Simulation summary

r2SCAN predicts that Ag2GaAl2 (space group P-3m1) has a n(Al 3p) per atom summed over filled states of 2.2 and a DOS-weighted average of E − E_F over occupied Al 3p states of -4.59 eV. r²SCAN+U+rVV10 gives monoclinic KCuMoCl₆ (space group C2/c, #15) a n(K 3p) per atom summed over filled states of 6.0, a centre of gravity of the occupied K 3p states with respect to the top of the valence band of -12.13 eV, a n(Cu 3d) per atom summed over filled states of 9.4, a centre of gravity of the occupied Cu 3d states with respect to the top of the valence band of -2.24 eV, a n(Mo 4d) per atom summed over filled states of 4.5 and a centre of gravity of the occupied Mo 4d states with respect to the top of the valence band of -2.70 eV. r²SCAN+rVV10 predicts that monoclinic As₂O₃ (arsenic(III) oxide) (space group P2₁, #4) has a n(As 4s) per atom summed over filled states of 1.4, a centre of gravity of the occupied As 4s states with respect to the top of the valence band of -7.26 eV, a n(As 4p) per atom summed over filled states of 1.7, a centre of gravity of the occupied As 4p states with respect to the top of the valence band of -4.08 eV, a n(O 2p) per atom summed over filled states of 4.9 and a centre of gravity of the occupied O 2p states with respect to the top of the valence band of -3.63 eV. r2SCAN gives monoclinic Hf₂TiPd₂Cu₂As₄ (space group Pm, #6) a n(Hf 5d) per atom summed over filled states of 3.1, a DOS-weighted average of E − E_F over occupied Hf 5d states of -3.36 eV, a n(Ti 3d) per atom summed over filled states of 2.9, a DOS-weighted average of E − E_F over occupied Ti 3d states of -2.29 eV, a n(Pd 4d) per atom summed over filled states of 9.1 and a DOS-weighted average of E − E_F over occupied Pd 4d states of -3.93 eV. r2SCAN gives Ni2PdPt6 (space group C2/m) a n(Ni 3d) per atom summed over filled states of 8.6, a DOS-weighted average of E − E_F over occupied Ni 3d states of -2.65 eV, a n(Pd 4d) per atom summed over filled states of 9.3, a DOS-weighted average of E − E_F over occupied Pd 4d states of -3.00 eV, a n(Pt 5d) per atom summed over filled states of 9.0 and a DOS-weighted average of E − E_F over occupied Pt 5d states of -3.51 eV. r2SCAN gives YCuGa2 (space group Cmmm) a n(Ga 4p) per atom summed over filled states of 2.5 and a DOS-weighted average of E − E_F over occupied Ga 4p states of -2.87 eV. r2SCAN predicts that monoclinic Ca₂Mg₃Cu₄ (space group C2/m, #12) has a n(Cu 3d) per atom summed over filled states of 9.9 and a DOS-weighted average of E − E_F over occupied Cu 3d states of -3.12 eV. r²SCAN+U gives orthorhombic Na₄LiCoF₈ (space group Cmmm, #65) a n(Co 3d) per atom summed over filled states of 6.6, a centre of gravity of the occupied Co 3d states with respect to the top of the valence band of -4.17 eV, a n(F 2p) per atom summed over filled states of 5.8 and a centre of gravity of the occupied F 2p states with respect to the top of the valence band of -1.58 eV. r2SCAN gives rhombohedral Sc₄RuPd₂Sn (space group R3̄m, #166) a n(Sn 5s) per atom summed over filled states of 1.4, a DOS-weighted average of E − E_F over occupied Sn 5s states of -7.90 eV, a n(Sn 5p) per atom summed over filled states of 3.3 and a DOS-weighted average of E − E_F over occupied Sn 5p states of -2.85 eV. r2SCAN gives trigonal Cm₂O₂(CN₂) (space group P3̄m1, #164) a n(O 2p) per atom summed over filled states of 4.8, a centre of gravity of the occupied O 2p states with respect to the top of the valence band of -2.71 eV, a n(N 2p) per atom summed over filled states of 3.9 and a centre of gravity of the occupied N 2p states with respect to the top of the valence band of -3.37 eV. r2SCAN gives LaSi (space group Cmcm) a n(La 5d) per atom summed over filled states of 2.2, a DOS-weighted average of E − E_F over occupied La 5d states of -1.94 eV, a n(La 4f) per atom summed over filled states of 0.1, a DOS-weighted average of E − E_F over occupied La 4f states of -1.56 eV, a n(Si 3p) per atom summed over filled states of 2.8 and a DOS-weighted average of E − E_F over occupied Si 3p states of -2.55 eV. r2SCAN predicts that trigonal Pb₃Ga₃Ge₂SbO₁₄ (space group P321, #150) has a n(Pb 6s) per atom summed over filled states of 1.9, a centre of gravity of the occupied Pb 6s states with respect to the top of the valence band of -5.21 eV, a n(Pb 6p) per atom summed over filled states of 0.8, a centre of gravity of the occupied Pb 6p states with respect to the top of the valence band of -2.91 eV, a n(Ga 4s) per atom summed over filled states of 0.5 and a centre of gravity of the occupied Ga 4s states with respect to the top of the valence band of -6.14 eV. r2SCAN gives orthorhombic Ta₆Nb₅Ir (space group Immm, #71) a n(Ta 5d) per atom summed over filled states of 3.9, a DOS-weighted average of E − E_F over occupied Ta 5d states of -1.89 eV, a n(Nb 4d) per atom summed over filled states of 4.4, a DOS-weighted average of E − E_F over occupied Nb 4d states of -1.77 eV, a n(Ir 5d) per atom summed over filled states of 7.8 and a DOS-weighted average of E − E_F over occupied Ir 5d states of -3.56 eV. r²SCAN+rVV10 predicts that C22H10Cl2F2O4 (space group P21/c) has a n(C 2p) per atom summed over filled states of 2.6, a centre of gravity of the occupied C 2p states with respect to the top of the valence band of -4.71 eV, a n(H 1s) per atom summed over filled states of 0.7, a centre of gravity of the occupied H 1s states with respect to the top of the valence band of -5.44 eV, a n(O 2p) per atom summed over filled states of 4.5 and a centre of gravity of the occupied O 2p states with respect to the top of the valence band of -3.83 eV. r2SCAN predicts that orthorhombic La₂Cu₃Zn₅ (space group Ibam, #72) has a n(La 5d) per atom summed over filled states of 2.9, a DOS-weighted average of E − E_F over occupied La 5d states of -2.10 eV, a n(La 4f) per atom summed over filled states of 0.2, a DOS-weighted average of E − E_F over occupied La 4f states of -1.56 eV, a n(Cu 3d) per atom summed over filled states of 9.8 and a DOS-weighted average of E − E_F over occupied Cu 3d states of -3.14 eV. r2SCAN gives orthorhombic Mg₈PdSn₂ (space group Immm, #71) a n(Pd 4d) per atom summed over filled states of 9.7, a DOS-weighted average of E − E_F over occupied Pd 4d states of -3.47 eV, a n(Sn 5s) per atom summed over filled states of 1.8, a DOS-weighted average of E − E_F over occupied Sn 5s states of -7.72 eV, a n(Sn 5p) per atom summed over filled states of 4.4 and a DOS-weighted average of E − E_F over occupied Sn 5p states of -2.89 eV.